| formula | symmetry | theory | ΔH_f [eV atom⁻¹] |
|---|---|---|---|
| MgSn₂Se₃ | P-3m1 | MACE-MPA-0 (machine-learned potential) | -0.67 |